Relaxed structures from a DFT study of an O vacancy near the interface of SiO2 on 4H-SiC(11-20)

They can include metastable forms and reference structures, such as a clean host or a free molecule. Learned potentials proposed many of the starting structures, and made any amorphous part.

A reaction's end (C80H6O56Si106), relaxed in r2SCAN:
248
Lattice="10.6618 0 0 0 10.0772 0 0.455 0.5969 26.1351" pbc="T T T"
C 8.107 2.135 0.522
Si 2.804 0.159 0.602
C 2.829 2.086 0.573
Si 6.342 7.642 0.649
C 6.414 9.54 0.595
Si 8.118 0.229 0.706
Si 4.572 5.203 0.726
C 4.554 7.089 0.662
C 10.05 7.227 0.747
C 1.082 9.518 0.737
Si 1.023 2.642 0.765
Si 6.332 2.739 0.768
C 0.932 4.538 0.778
C 6.335 4.609 0.817
Si 9.92 5.36 0.792
Si 1.175 7.675 0.879
Si 9.022 2.74 2.138
Si 0.125 0.178 2.214
Si 5.446 0.162 2.153
Si 3.698 2.677 2.18
C 3.683 4.561 2.241
C 7.268 7.122 2.213
Si 3.718 7.723 2.248
Si 9.046 7.782 2.234
C 3.671 9.627 2.186
C 9.011 9.67 2.224
C 5.463 2.049 2.254
C 0.121 2.063 2.258
C 9.026 4.63 2.273
Si 1.911 5.171 2.287
Si 7.249 5.236 2.308
C 1.982 7.042 2.367
Si 2.8 0.175 3.743
C 2.795 2.067 3.736
C 8.134 2.096 3.72
C 6.355 9.625 3.719
Si 8.127 0.204 3.756
Si 1.013 2.687 3.792
Si 6.351 2.691 3.782
C 1.016 4.57 3.817
C 6.349 4.582 3.812
Si 4.577 5.207 3.783
Si 9.91 5.222 3.809
C 4.61 7.108 3.774
C 9.914 7.124 3.785
Si 1.035 7.727 3.821
Si 6.378 7.742 3.762
C 1.026 9.617 3.758
Si 0.133 0.174 5.306
Si 5.464 0.174 5.284
C 0.129 2.065 5.324
C 5.464 2.067 5.315
Si 3.685 2.689 5.292
Si 9.017 2.7 5.293
C 3.687 4.58 5.318
C 9.018 4.587 5.333
Si 1.913 5.209 5.339
Si 7.242 5.215 5.337
C 1.921 7.105 5.347
C 7.252 7.112 5.31
Si 3.699 7.731 5.309
Si 9.023 7.741 5.319
C 3.688 9.62 5.29
C 9.012 9.632 5.299
Si 2.799 0.172 6.838
Si 8.128 0.178 6.843
C 2.796 2.067 6.834
C 8.127 2.072 6.838
C 4.584 7.106 6.845
Si 6.359 7.733 6.848
C 1.02 9.621 6.85
C 6.351 9.621 6.834
Si 1.018 2.691 6.863
Si 6.349 2.692 6.858
C 1.023 4.58 6.872
C 6.353 4.582 6.869
Si 4.579 5.211 6.856
Si 9.91 5.215 6.865
C 9.913 7.112 6.857
Si 1.028 7.732 6.871
C 5.46 2.067 8.398
C 10.789 2.069 8.407
Si 3.682 2.688 8.379
Si 9.013 2.694 8.388
C 3.69 4.577 8.392
C 9.021 4.582 8.395
Si 1.915 5.21 8.407
Si 7.245 5.212 8.402
C 1.918 7.107 8.403
C 7.249 7.108 8.388
Si 3.695 7.728 8.382
Si 9.024 7.734 8.394
C 3.685 9.617 8.381
C 9.013 9.623 8.384
Si 5.461 10.249 8.384
Si 10.791 10.252 8.394
C 2.789 2.06 9.908
C 8.12 2.067 9.928
Si 6.344 2.689 9.946
C 1.028 4.579 9.946
C 6.36 4.579 9.941
Si 4.584 5.206 9.929
Si 9.915 5.211 9.928
C 4.59 7.1 9.909
C 9.92 7.107 9.929
Si 1.031 7.732 9.939
Si 6.365 7.73 9.928
C 1.013 9.623 9.937
C 6.345 9.62 9.93
Si 2.792 10.244 9.925
Si 8.123 10.249 9.926
Si 1.014 2.691 9.954
Si 3.669 2.68 11.442
Si 3.704 7.714 11.442
C 5.446 2.067 11.494
C 10.773 2.08 11.515
Si 9.002 2.692 11.467
C 3.696 4.563 11.461
C 9.033 4.58 11.46
Si 1.929 5.21 11.482
Si 7.256 5.209 11.475
C 1.928 7.105 11.469
C 7.277 7.107 11.463
Si 9.048 7.737 11.471
C 3.678 9.603 11.466
C 9.005 9.623 11.464
Si 5.443 10.252 11.474
Si 10.783 10.258 11.482
C 2.736 2.031 12.92
C 4.648 7.037 12.916
C 8.083 2.047 12.999
C 6.378 4.572 13.03
Si 4.596 5.159 13.004
Si 9.947 5.231 12.975
C 9.949 7.114 13.017
Si 1.071 7.742 13.023
Si 6.382 7.74 12.986
C 0.999 9.617 13.019
C 6.303 9.631 13.015
Si 2.767 10.229 13.005
Si 8.082 10.227 13
Si 1.02 2.723 13.066
Si 6.329 2.687 13.056
C 1.078 4.621 13.052
Si 3.565 2.589 14.447
Si 8.974 2.728 14.444
Si 3.857 7.675 14.421
C 9.035 4.608 14.482
Si 7.285 5.3 14.512
C 2.072 7.203 14.545
C 7.256 7.161 14.547
Si 9.016 7.702 14.547
C 3.721 9.517 14.506
C 8.986 9.557 14.48
Si 10.697 10.214 14.52
C 5.354 2.036 14.593
C 10.72 2.033 14.586
C 3.719 4.495 14.572
Si 1.991 5.323 14.6
Si 5.452 10.212 14.623
H 8.494 9.936 15.384
H 2.855 2.086 15.637
O 0.963 5.045 15.83
O 4.75 7.249 15.76
O 3.053 9.467 15.83
O 5.436 2.706 15.907
O 6.431 4.995 15.872
Si 10.019 5.307 15.914
O 9.704 6.918 15.868
O 6.191 9.447 15.887
O 0.557 9.463 15.874
O 8.449 2.328 15.964
O 0.341 2.422 15.994
Si 4.965 4.306 15.975
Si 1.774 8.396 15.978
Si 6.283 7.797 16.053
Si 9.685 2.793 16.938
O 9.594 4.412 17.209
O 4.272 4.72 17.359
O 1.631 7.592 17.364
O 6.86 7.438 17.545
O 9.699 2.066 18.343
Si 4.41 4.383 18.92
H 9.323 6.075 18.898
Si 1.648 7.866 18.956
Si 7.099 7.923 19.121
O 8.513 8.745 19.143
O 3.695 2.989 19.192
O 3.188 8.231 19.239
O 5.971 4.302 19.282
O 0.527 8.993 19.272
O 5.81 8.881 19.385
H 9.724 6.113 19.52
O 3.921 0.535 19.564
O 3.695 5.489 19.831
Si 9.271 2.155 19.896
O 1.346 6.577 19.901
Si 4.323 9.119 19.938
Si 9.784 9.235 20.035
O 7.739 2.588 20.075
Si 3.28 1.832 20.206
O 1.67 1.867 20.315
O 9.529 0.685 20.455
Si 6.837 3.825 20.559
O 10.159 3.203 20.743
Si 2.424 5.75 20.794
O 7.685 5.107 21.017
Si 7.12 6.613 21.226
Si 0.984 2.953 21.304
O 1.759 4.375 21.307
O 9.888 8.509 21.465
O 4.267 8.849 21.532
O 3.779 1.982 21.731
O 5.911 3.403 21.798
O 5.598 6.607 21.827
O 2.978 6.591 22.068
Si 4.325 7.458 22.358
O 8.02 7.154 22.479
Si 5.055 2.331 22.637
O 1.014 2.319 22.801
Si 8.982 8.407 22.793
O 5.922 1.015 22.944
O 8.014 9.652 23.118
Si 7.193 0.72 23.904
O 8.096 2.068 23.933
O 4.45 7.834 23.924
O 4.561 2.961 24.027
O 10.045 8.215 24.008
O 10.055 3.814 24.056
Si 0.863 3.156 24.17
O 2.23 4.041 24.339
O 7.599 4.594 24.423
Si 8.656 3.342 24.752
Si 3.645 3.69 25.12
O 7.441 7.43 25.448
Si 3.971 8.338 25.376
Si 10.284 8.967 25.411
O 6.476 10.502 25.359
O 4.313 5.118 25.541
Si 7.761 5.809 25.51
O 0.963 9.936 25.509
O 3.876 9.979 25.467
O 9.156 10.127 25.527
O 0.763 2.458 25.632
H 6.02 2.899 25.736
O 9.369 5.659 25.696
O 2.479 7.737 25.699
H 1.911 5.536 26.044

A reaction's end (C80H6O56Si106), relaxed in r2SCAN:
248
Lattice="10.6618 0 0 0 10.0772 0 0.455 0.5969 26.1351" pbc="T T T"
C 8.104 2.135 0.527
Si 2.803 0.151 0.596
C 2.83 2.083 0.571
C 6.41 9.543 0.601
Si 8.115 0.229 0.709
Si 4.569 5.205 0.738
C 4.551 7.088 0.671
C 10.044 7.225 0.749
Si 6.337 7.643 0.653
C 1.078 9.515 0.733
Si 1.023 2.639 0.768
Si 6.331 2.739 0.774
C 0.929 4.535 0.779
C 6.331 4.609 0.822
Si 9.916 5.358 0.795
Si 1.168 7.673 0.882
Si 9.021 2.739 2.14
Si 0.124 0.177 2.213
Si 5.444 0.161 2.157
Si 3.697 2.674 2.182
C 3.681 4.559 2.248
C 7.266 7.122 2.215
Si 9.043 7.781 2.236
C 3.669 9.626 2.184
C 9.009 9.669 2.225
C 5.461 2.048 2.259
C 0.121 2.062 2.26
C 9.025 4.629 2.276
Si 1.909 5.17 2.289
Si 7.247 5.236 2.31
Si 3.715 7.723 2.252
C 1.979 7.042 2.369
Si 2.798 0.174 3.742
C 2.794 2.066 3.737
C 8.134 2.096 3.722
C 6.354 9.625 3.721
Si 8.126 0.203 3.758
Si 1.012 2.686 3.794
Si 6.351 2.691 3.785
C 1.015 4.568 3.819
C 6.349 4.582 3.815
Si 4.576 5.206 3.787
Si 9.909 5.221 3.811
C 4.609 7.107 3.776
C 9.913 7.123 3.786
Si 1.034 7.726 3.822
Si 6.377 7.741 3.763
C 1.025 9.615 3.757
Si 0.133 0.174 5.306
Si 5.464 0.173 5.285
C 0.129 2.064 5.325
C 5.465 2.067 5.317
Si 3.686 2.689 5.292
Si 9.018 2.699 5.295
C 3.688 4.579 5.32
C 9.019 4.587 5.335
Si 1.913 5.209 5.34
Si 7.243 5.215 5.338
C 1.922 7.105 5.348
C 7.253 7.112 5.309
Si 3.7 7.73 5.309
Si 9.024 7.741 5.319
C 3.688 9.619 5.288
C 9.013 9.631 5.3
Si 2.8 0.172 6.836
Si 8.129 0.178 6.843
C 2.797 2.066 6.833
C 8.128 2.072 6.84
C 4.586 7.105 6.842
Si 6.361 7.733 6.846
C 1.022 9.62 6.849
C 6.353 9.621 6.833
Si 1.02 2.69 6.863
Si 6.351 2.692 6.858
C 1.024 4.579 6.873
C 6.355 4.581 6.869
Si 4.58 5.21 6.856
Si 9.912 5.215 6.865
C 9.915 7.111 6.856
Si 1.03 7.732 6.871
C 5.463 2.067 8.397
C 10.791 2.068 8.406
Si 3.684 2.688 8.376
Si 9.016 2.693 8.389
C 3.693 4.577 8.39
C 9.024 4.582 8.397
Si 1.918 5.21 8.406
Si 7.249 5.212 8.401
C 1.922 7.106 8.402
C 7.253 7.107 8.385
Si 3.698 7.728 8.377
Si 9.027 7.733 8.393
C 3.687 9.616 8.377
C 9.017 9.622 8.384
Si 5.464 10.249 8.382
Si 10.794 10.252 8.393
C 2.792 2.059 9.904
C 8.124 2.067 9.929
Si 6.348 2.689 9.943
C 1.032 4.579 9.946
C 6.364 4.578 9.94
Si 4.588 5.205 9.926
Si 9.919 5.211 9.929
C 4.595 7.099 9.9
C 9.925 7.107 9.927
Si 1.035 7.732 9.938
Si 6.37 7.729 9.923
C 1.017 9.623 9.935
C 6.35 9.619 9.925
Si 2.796 10.244 9.921
Si 8.127 10.249 9.924
Si 1.018 2.691 9.952
Si 3.674 2.679 11.436
Si 3.71 7.714 11.43
C 5.451 2.067 11.488
C 10.777 2.081 11.513
Si 9.008 2.692 11.468
C 3.7 4.562 11.457
C 9.038 4.58 11.463
Si 1.934 5.211 11.481
Si 7.262 5.208 11.473
C 1.934 7.105 11.469
C 7.284 7.106 11.456
Si 9.055 7.736 11.469
C 3.684 9.603 11.461
C 9.012 9.623 11.462
Si 5.449 10.251 11.468
Si 10.788 10.258 11.48
C 2.739 2.031 12.911
C 4.654 7.036 12.897
C 8.091 2.048 13.003
Si 6.337 2.686 13.048
C 6.384 4.571 13.03
Si 4.602 5.158 12.997
Si 9.952 5.232 12.979
C 9.958 7.114 13.014
Si 1.078 7.743 13.025
Si 6.391 7.737 12.975
C 1.004 9.618 13.017
C 6.313 9.627 13.005
Si 2.771 10.231 12.997
Si 8.092 10.227 12.999
Si 1.024 2.725 13.061
C 1.083 4.622 13.053
Si 3.571 2.586 14.434
Si 3.86 7.681 14.391
Si 8.983 2.731 14.451
C 9.041 4.611 14.492
Si 7.288 5.299 14.517
C 7.272 7.159 14.533
Si 9.029 7.703 14.543
C 3.729 9.521 14.492
C 8.997 9.559 14.48
Si 10.708 10.217 14.521
C 5.361 2.031 14.574
C 10.73 2.037 14.584
C 3.726 4.49 14.562
Si 1.999 5.323 14.601
C 2.08 7.207 14.551
Si 5.46 10.211 14.604
H 8.504 9.937 15.384
H 2.87 2.082 15.629
O 4.779 7.248 15.701
O 0.972 5.058 15.836
O 3.081 9.47 15.825
O 5.462 2.695 15.885
O 6.424 5 15.876
Si 10.027 5.316 15.925
O 9.716 6.927 15.869
O 0.577 9.471 15.874
O 6.201 9.451 15.87
O 8.471 2.336 15.978
O 0.361 2.44 15.985
Si 4.968 4.285 15.965
Si 6.304 7.803 16.025
Si 1.798 8.409 15.99
Si 9.714 2.806 16.942
O 9.615 4.425 17.23
O 4.224 4.637 17.335
O 1.688 7.65 17.407
O 6.877 7.44 17.512
H 4.283 6.958 17.655
O 9.756 2.062 18.339
H 4.401 7.046 18.37
Si 4.342 4.401 18.915
Si 1.554 7.92 18.998
Si 7.025 7.888 19.107
O 3.663 3 19.218
O 8.429 8.711 19.167
O 0.39 9.015 19.222
O 5.899 4.394 19.3
O 5.71 8.812 19.35
O 3 8.403 19.474
O 4.03 0.605 19.689
O 3.572 5.492 19.8
Si 9.235 2.165 19.863
O 7.71 2.651 19.934
O 1.236 6.599 19.898
Si 4.296 9.155 20.029
Si 9.684 9.245 20.041
O 1.659 1.863 20.345
Si 3.274 1.87 20.266
O 9.393 0.691 20.443
Si 6.823 3.857 20.512
O 10.114 3.175 20.758
Si 2.326 5.773 20.788
O 7.7 5.12 20.976
Si 7.081 6.601 21.218
Si 0.942 2.95 21.317
O 1.677 4.396 21.32
O 9.849 8.538 21.476
O 4.349 8.844 21.612
O 3.737 2.085 21.795
O 5.95 3.387 21.771
O 5.56 6.532 21.83
O 2.931 6.616 22.042
Si 4.311 7.417 22.375
O 7.971 7.168 22.466
Si 5.064 2.375 22.649
O 0.985 2.311 22.811
Si 8.943 8.41 22.801
O 5.896 1.036 22.957
O 7.977 9.653 23.136
Si 7.169 0.732 23.913
O 8.086 2.071 23.938
O 4.437 7.765 23.948
O 4.613 3.027 24.042
O 10.012 8.209 24.01
O 10.051 3.819 24.07
Si 0.857 3.152 24.177
O 2.233 4.026 24.334
O 7.594 4.597 24.425
Si 8.65 3.344 24.757
Si 3.647 3.7 25.127
Si 3.964 8.318 25.384
Si 10.273 8.963 25.41
O 6.463 10.514 25.371
Si 7.755 5.81 25.515
O 7.434 7.43 25.45
O 0.957 9.929 25.505
O 3.87 9.962 25.462
O 9.151 10.127 25.531
O 0.76 2.455 25.639
O 4.293 5.133 25.56
H 6.02 2.901 25.745
O 9.362 5.661 25.702
O 2.469 7.726 25.706
H 1.908 5.535 26.045

A reaction's end (C80H6O56Si106), relaxed in r2SCAN:
248
Lattice="10.6618 0 0 0 10.0772 0 0.455 0.5969 26.1351" pbc="T T T"
C 8.103 2.131 0.534
Si 2.797 0.187 0.647
C 2.817 2.107 0.596
C 6.405 9.544 0.643
Si 8.107 0.233 0.739
Si 4.568 5.215 0.726
C 4.538 7.104 0.684
Si 6.33 7.651 0.693
Si 1.013 2.663 0.78
Si 6.328 2.75 0.769
C 0.928 4.558 0.784
C 6.337 4.623 0.802
Si 9.915 5.379 0.788
C 10.039 7.25 0.773
C 1.081 9.548 0.796
Si 1.158 7.701 0.936
Si 9.012 2.755 2.144
Si 0.114 0.203 2.248
Si 5.437 0.179 2.177
Si 3.69 2.697 2.192
C 3.678 4.579 2.245
C 7.257 7.132 2.242
C 3.667 9.644 2.214
C 9.004 9.683 2.248
C 0.109 2.085 2.271
C 5.454 2.066 2.261
C 9.017 4.647 2.268
Si 1.904 5.188 2.296
Si 7.238 5.248 2.304
Si 3.708 7.739 2.272
Si 9.031 7.796 2.256
C 1.975 7.057 2.401
C 2.781 2.086 3.744
C 8.12 2.114 3.725
C 6.345 9.642 3.734
Si 2.787 0.194 3.759
Si 8.113 0.222 3.77
Si 1 2.707 3.801
Si 6.338 2.709 3.785
C 1.005 4.587 3.822
C 6.338 4.597 3.81
Si 4.567 5.225 3.787
Si 9.898 5.238 3.809
C 4.601 7.124 3.789
C 9.903 7.139 3.798
Si 1.022 7.745 3.843
Si 6.366 7.758 3.777
C 1.015 9.635 3.78
Si 0.117 0.194 5.318
Si 5.448 0.193 5.288
C 0.112 2.084 5.329
C 5.447 2.085 5.314
Si 3.669 2.708 5.294
Si 9.001 2.718 5.295
C 3.673 4.598 5.318
C 9.004 4.604 5.331
Si 1.899 5.228 5.343
Si 7.229 5.233 5.333
C 7.24 7.128 5.314
Si 3.684 7.749 5.316
Si 9.009 7.758 5.324
C 3.673 9.637 5.298
C 8.999 9.649 5.307
C 1.909 7.123 5.361
Si 2.78 0.192 6.838
Si 8.109 0.197 6.842
C 2.776 2.086 6.832
C 8.107 2.09 6.836
C 4.569 7.124 6.844
Si 6.343 7.751 6.84
C 6.334 9.639 6.829
Si 1 2.71 6.865
Si 6.331 2.711 6.852
C 1.006 4.598 6.873
C 6.336 4.599 6.86
Si 4.563 5.229 6.854
Si 9.894 5.233 6.862
C 9.899 7.129 6.857
Si 1.012 7.751 6.876
C 1.003 9.639 6.856
Si 5.439 0.192 8.369
Si 10.77 0.195 8.392
C 5.437 2.086 8.386
C 10.767 2.088 8.405
Si 3.66 2.708 8.372
Si 8.993 2.713 8.383
C 3.67 4.596 8.387
C 9.002 4.6 8.389
Si 1.897 5.229 8.405
Si 7.227 5.231 8.388
C 1.901 7.125 8.403
C 7.233 7.125 8.368
Si 3.675 7.748 8.373
Si 9.006 7.752 8.385
C 3.664 9.636 8.374
C 8.994 9.641 8.38
C 2.763 2.08 9.898
C 8.096 2.087 9.92
Si 0.99 2.711 9.949
Si 6.321 2.709 9.928
C 1.008 4.598 9.942
C 6.338 4.596 9.922
Si 4.563 5.226 9.92
Si 9.896 5.23 9.919
C 4.57 7.119 9.891
C 9.903 7.125 9.915
Si 6.344 7.75 9.892
Si 1.01 7.751 9.932
C 0.989 9.643 9.932
C 6.323 9.639 9.903
Si 2.766 10.265 9.912
Si 8.099 10.269 9.914
Si 3.642 2.701 11.428
C 9.011 4.599 11.45
Si 7.234 5.228 11.447
C 7.258 7.123 11.403
Si 3.677 7.735 11.415
Si 9.028 7.754 11.448
C 3.65 9.626 11.447
C 8.981 9.641 11.449
Si 5.415 10.275 11.434
C 5.418 2.088 11.466
C 10.747 2.1 11.51
Si 8.978 2.711 11.459
C 3.672 4.582 11.454
Si 1.906 5.23 11.476
C 1.905 7.124 11.459
Si 10.755 10.277 11.474
C 2.707 2.057 12.906
C 4.62 7.058 12.878
Si 6.356 7.759 12.896
C 8.058 2.065 12.99
Si 6.305 2.711 13.019
C 1.057 4.64 13.049
C 6.352 4.589 12.997
Si 4.572 5.181 12.994
Si 9.927 5.247 12.966
C 9.933 7.13 12.99
Si 1.047 7.761 13.011
C 0.968 9.637 13.009
C 6.277 9.651 12.957
Si 8.057 10.245 12.982
Si 2.729 10.255 12.98
Si 0.99 2.743 13.062
Si 3.538 2.621 14.428
Si 8.946 2.743 14.442
C 7.242 7.175 14.405
Si 3.821 7.705 14.372
C 5.323 2.068 14.537
C 9.01 4.622 14.471
Si 7.263 5.32 14.465
C 2.045 7.223 14.538
Si 8.997 7.714 14.508
C 3.68 9.545 14.463
C 8.961 9.57 14.465
Si 10.672 10.226 14.519
Si 5.403 10.257 14.531
C 10.693 2.047 14.589
C 3.7 4.522 14.585
Si 1.965 5.344 14.602
H 8.466 9.94 15.371
H 2.847 2.104 15.625
O 4.744 7.291 15.691
O 6.417 5.027 15.831
O 0.932 5.064 15.829
O 9.674 6.927 15.833
Si 6.281 7.868 15.826
O 3.038 9.495 15.802
O 6.167 9.512 15.772
O 5.452 2.706 15.858
Si 9.983 5.316 15.913
O 0.536 9.47 15.873
O 8.42 2.347 15.963
O 0.31 2.435 16
Si 4.976 4.3 15.973
Si 1.767 8.417 15.981
Si 9.652 2.797 16.951
O 7.091 7.524 17.147
O 9.574 4.421 17.222
O 4.372 4.622 17.424
O 1.666 7.623 17.381
O 9.646 2.023 18.337
Si 7.169 7.697 18.742
Si 4.556 4.253 18.976
Si 1.639 7.749 18.995
O 8.475 8.585 19.111
H 7.301 6.345 19.238
O 5.783 8.428 19.155
O 3.885 2.829 19.255
O 6.117 4.213 19.356
O 3.114 8.233 19.378
O 0.452 8.761 19.397
O 4.257 10.454 19.745
O 1.428 6.366 19.833
Si 9.332 2.023 19.921
O 3.843 5.371 19.886
Si 4.464 8.877 19.94
Si 9.681 9.039 20.082
O 7.85 2.538 20.238
O 1.841 1.656 20.327
Si 3.464 1.658 20.262
O 9.517 0.52 20.436
O 10.322 3.007 20.716
Si 6.927 3.768 20.682
Si 2.511 5.598 20.779
H 7.146 7.542 21.082
Si 1.137 2.764 21.297
O 1.896 4.195 21.27
O 7.73 5.047 21.259
O 9.619 8.266 21.495
O 4.622 8.47 21.49
O 3.817 1.889 21.817
O 5.935 3.324 21.856
Si 7.169 6.385 21.968
O 3.006 6.46 22.071
O 5.639 6.218 22.488
Si 4.368 7.239 22.499
Si 5.087 2.265 22.713
O 1.086 2.222 22.831
O 5.944 0.941 22.998
Si 8.989 8.268 22.974
O 8.219 6.833 23.134
O 7.95 9.476 23.226
Si 7.207 0.637 23.96
O 8.12 1.985 23.951
O 10.056 3.743 24.023
O 4.316 7.883 23.965
O 10.216 8.323 24.019
O 4.577 2.925 24.081
Si 0.878 3.114 24.163
O 2.235 4.02 24.332
O 7.604 4.531 24.453
Si 8.667 3.283 24.757
Si 3.643 3.687 25.136
Si 3.929 8.373 25.431
O 6.462 10.49 25.41
O 4.302 5.125 25.543
Si 7.781 5.816 25.482
O 7.45 7.446 25.517
Si 10.319 9.017 25.46
O 3.854 10.012 25.507
O 0.97 10 25.573
O 9.14 10.125 25.557
O 0.759 2.474 25.651
O 9.392 5.669 25.67
H 6.015 2.891 25.75
O 2.443 7.768 25.753
H 1.91 5.549 26.048

A reaction's end (C80H6O56Si106), relaxed in r2SCAN:
248
Lattice="10.6618 0 0 0 10.0772 0 0.455 0.5969 26.1351" pbc="T T T"
C 8.103 2.139 0.527
Si 2.803 0.16 0.592
C 2.834 2.092 0.558
C 6.415 9.543 0.628
Si 8.117 0.233 0.719
Si 4.568 5.213 0.734
C 4.55 7.096 0.66
C 10.042 7.229 0.744
Si 6.339 7.645 0.66
C 1.077 9.52 0.731
Si 1.025 2.645 0.761
Si 6.328 2.744 0.771
C 0.929 4.541 0.779
C 6.331 4.615 0.82
Si 9.917 5.362 0.794
Si 1.167 7.678 0.877
Si 9.021 2.743 2.14
Si 0.126 0.181 2.214
Si 5.444 0.164 2.168
Si 3.697 2.679 2.176
C 3.681 4.564 2.244
C 7.266 7.123 2.219
Si 3.714 7.728 2.247
Si 9.043 7.784 2.236
C 3.667 9.631 2.183
C 9.013 9.672 2.23
C 0.123 2.066 2.255
C 5.461 2.051 2.257
C 9.024 4.632 2.275
Si 1.909 5.175 2.288
Si 7.247 5.238 2.312
C 1.978 7.046 2.365
Si 2.798 0.178 3.741
C 2.794 2.07 3.733
C 8.133 2.098 3.722
C 6.354 9.627 3.728
Si 8.127 0.205 3.761
Si 1.012 2.689 3.791
Si 6.351 2.693 3.784
C 1.015 4.572 3.817
C 6.347 4.583 3.815
Si 4.575 5.209 3.785
Si 9.909 5.223 3.811
C 4.607 7.111 3.773
C 9.913 7.125 3.785
Si 1.034 7.729 3.821
Si 6.376 7.743 3.766
C 1.026 9.618 3.757
Si 0.133 0.175 5.306
Si 5.463 0.175 5.289
C 0.129 2.066 5.323
C 5.464 2.068 5.316
Si 3.684 2.691 5.29
Si 9.017 2.701 5.294
C 3.686 4.581 5.318
C 9.018 4.588 5.334
Si 1.912 5.21 5.339
Si 7.241 5.216 5.339
C 1.92 7.107 5.346
C 7.251 7.113 5.311
Si 3.698 7.732 5.309
Si 9.023 7.742 5.319
C 3.687 9.621 5.289
C 9.012 9.633 5.302
Si 2.799 0.173 6.837
Si 8.128 0.178 6.845
C 2.796 2.067 6.832
C 8.127 2.072 6.839
C 4.584 7.106 6.843
Si 6.358 7.734 6.848
C 1.02 9.621 6.849
C 6.351 9.622 6.837
Si 1.018 2.691 6.862
Si 6.349 2.692 6.859
C 1.022 4.58 6.872
C 6.353 4.582 6.869
Si 4.578 5.211 6.856
Si 9.91 5.215 6.865
C 9.913 7.112 6.857
Si 1.028 7.733 6.87
C 5.46 2.066 8.398
C 10.789 2.068 8.404
Si 3.682 2.688 8.377
Si 9.014 2.693 8.389
C 3.69 4.577 8.39
C 9.021 4.582 8.396
Si 1.915 5.21 8.405
Si 7.246 5.212 8.401
C 1.919 7.106 8.402
C 7.249 7.107 8.387
Si 3.695 7.728 8.38
Si 9.024 7.733 8.393
C 3.685 9.616 8.38
C 9.014 9.622 8.385
Si 5.461 10.249 8.386
Si 10.791 10.252 8.393
C 2.79 2.058 9.906
C 8.121 2.067 9.929
Si 1.015 2.69 9.95
Si 6.345 2.688 9.946
C 1.029 4.578 9.944
C 6.361 4.577 9.939
Si 4.585 5.204 9.927
Si 9.917 5.21 9.928
C 4.591 7.099 9.905
C 9.921 7.106 9.928
Si 1.032 7.731 9.938
Si 6.365 7.729 9.925
C 1.014 9.622 9.935
C 6.346 9.619 9.93
Si 2.793 10.243 9.924
Si 8.124 10.248 9.926
Si 3.672 2.677 11.439
Si 3.705 7.711 11.438
C 5.448 2.065 11.493
C 10.774 2.079 11.508
Si 9.004 2.691 11.469
C 3.697 4.56 11.458
C 9.035 4.578 11.461
Si 1.931 5.209 11.479
Si 7.257 5.206 11.472
C 1.929 7.103 11.467
C 7.278 7.104 11.458
Si 9.049 7.735 11.469
C 3.68 9.6 11.465
C 9.007 9.622 11.463
Si 5.444 10.249 11.474
Si 10.784 10.256 11.48
C 2.739 2.027 12.915
C 4.648 7.033 12.911
C 8.086 2.046 13.005
C 1.08 4.619 13.049
C 6.38 4.567 13.026
Si 4.598 5.156 12.999
Si 9.95 5.229 12.977
C 9.95 7.112 13.015
Si 1.072 7.74 13.021
Si 6.383 7.735 12.978
C 1.001 9.615 13.015
C 6.305 9.627 13.014
Si 2.769 10.226 13.004
Si 8.084 10.225 13
Si 1.023 2.721 13.054
Si 6.332 2.683 13.056
Si 3.568 2.582 14.442
Si 3.856 7.671 14.414
Si 8.983 2.727 14.45
C 9.041 4.608 14.488
Si 7.289 5.294 14.506
C 2.072 7.202 14.543
C 7.259 7.153 14.532
Si 9.016 7.702 14.543
C 3.723 9.513 14.507
C 8.989 9.557 14.479
Si 10.7 10.215 14.516
C 5.357 2.028 14.593
C 10.73 2.035 14.571
C 3.721 4.488 14.565
Si 1.993 5.321 14.596
Si 5.456 10.202 14.625
H 8.498 9.935 15.384
H 2.861 2.077 15.633
O 4.747 7.233 15.748
O 0.967 5.059 15.831
O 3.062 9.457 15.835
O 5.436 2.699 15.907
O 6.432 4.984 15.862
Si 10.022 5.319 15.921
O 9.705 6.928 15.867
O 6.194 9.425 15.885
O 0.565 9.47 15.87
O 8.487 2.33 15.984
O 0.378 2.447 15.962
Si 4.965 4.3 15.967
Si 6.284 7.771 16.034
Si 1.775 8.395 15.98
Si 9.742 2.81 16.93
O 9.619 4.425 17.226
O 4.261 4.718 17.342
O 1.62 7.6 17.373
O 6.883 7.358 17.498
O 9.844 2.065 18.324
Si 4.367 4.445 18.915
Si 1.482 7.875 18.961
Si 6.982 7.842 19.086
O 3.733 3.018 19.217
O 5.584 8.659 19.201
O 8.343 8.739 19.167
O 10.98 8.969 19.188
O 5.917 4.459 19.329
O 2.943 8.344 19.397
O 3.982 0.56 19.586
O 3.567 5.556 19.743
Si 9.288 2.192 19.832
O 7.784 2.744 19.835
O 1.186 6.564 19.885
Si 4.235 9.103 19.936
Si 9.627 9.25 20.018
Si 3.31 1.851 20.215
H 6.655 0.596 20.276
O 1.696 1.87 20.316
O 9.393 0.71 20.407
Si 6.863 3.875 20.5
O 10.16 3.179 20.756
Si 2.325 5.785 20.755
O 7.712 5.135 21.021
H 6.595 10.497 20.992
Si 7.063 6.607 21.234
Si 0.992 2.948 21.304
O 1.741 4.385 21.299
O 9.796 8.555 21.458
O 4.335 8.834 21.527
O 3.788 2.028 21.743
O 6.018 3.311 21.74
O 5.54 6.525 21.839
O 2.91 6.638 22.012
Si 4.292 7.435 22.345
O 7.937 7.191 22.486
Si 5.077 2.364 22.635
O 1.024 2.319 22.802
Si 8.92 8.427 22.803
O 5.857 1.024 23.042
O 7.96 9.67 23.151
O 8.073 2.077 23.947
O 4.412 7.81 23.913
Si 7.161 0.737 23.953
O 4.595 3.085 23.985
O 10.006 8.228 23.999
O 10.048 3.808 24.051
Si 0.86 3.158 24.168
O 2.221 4.051 24.337
O 7.595 4.604 24.424
Si 8.65 3.35 24.756
Si 3.646 3.719 25.109
Si 3.96 8.331 25.369
Si 10.268 8.97 25.407
O 6.46 10.522 25.41
Si 7.758 5.816 25.515
O 7.442 7.437 25.457
O 0.951 9.937 25.504
O 3.867 9.973 25.457
O 9.143 10.133 25.535
O 0.761 2.462 25.63
O 4.293 5.148 25.553
H 6.012 2.914 25.739
O 9.367 5.658 25.697
O 2.468 7.735 25.7
H 1.907 5.543 26.045
